Simulation summary

α-Al2O3, point defect C_Al, charge +2, spin 1/2, about C1 symmetry, nucleus: Al with 5 O at 1.80 to 1.93 Å, 1.88 Å from the atom with the most spin / r2SCAN on HSE06 geometries / quadrupole coupling constant CQ(²⁷Al): 5.56 MHz / Voronoi atomic spin population ρ: -0.004 electrons
non-crystalline SiO2 with 4.1 surface OH groups per square nanometer, reaction [C5H13O2Si]* + Mo(CO)6 → [C5H13O2Si]Mo(CO)5* + CO at a full inhibitor layer of trimethoxy(propyl)silane (bound by Si(nPr)(OMe)3 + H* → SiC5H13O2* + CH4O; 2.8 per nm²), 1.45 nm² cell, gas at 10 Pa / transition-state theory on optB88-vdW//r2SCAN+rVV10 (remark: not checked against measurements; one patch of a glass that a learned potential made; the slab has a lower form; with estimated vibrations) / activation energy for reaction out of the adsorbed state from the Arrhenius equation at 250 °C: 1.58 eV / log k (base 10, k in s⁻¹) for the surface reaction from the adsorbed state at 250 °C: -3.1 / log10(k_rev/s⁻¹) at 250 °C: 10.3 / log10 of the reaction probability at 250 °C: -14.4